{"formula": "wurtzite GaN", "sg": "P63mc", "case": "Cr on Ga's site, charge 0, spin 3/2, about C1 symmetry, nucleus: Ga with 4 N at 1.95 to 1.96 Å, 3.2 Å from the atom with the most spin, mean of 2 alike", "xc": "HSE06", "⁶⁹Ga quadrupolar coupling constant CQ [MHz]": 2.80, "η_EFG": 0.88, "∫(ρ↑ − ρ↓) dV over the atom's Voronoi cell [electrons]": 0.008, "site-projected net spin of s character (PAW sphere) [electrons]": 0.004, "local p-channel spin population (PAW-sphere projection) [electrons]": 0.005, "Nd↑ − Nd↓ in the atom's PAW sphere [electrons]": 0.001}
{"formula": "InGaZnO₄", "sg": "P2/m, No. 10", "case": "defect pair of an Al-on-Ga substitution and a Ga vacancy (Al_Ga–V_Ga), Ga and Zn ordered in rows, charge -2, spin 1/2, about Cs symmetry, nucleus: Ga with 4 O at 1.80 to 1.94 Å, 4.09 Å from the atom with the most spin, mean of 2 alike", "xc": "HSE06", "⁶⁹Ga quadrupolar coupling constant CQ [MHz]": -31.1, "η_EFG": 0.51, "∫(ρ↑ − ρ↓) dV over the atom's Voronoi cell [electrons]": 0.000}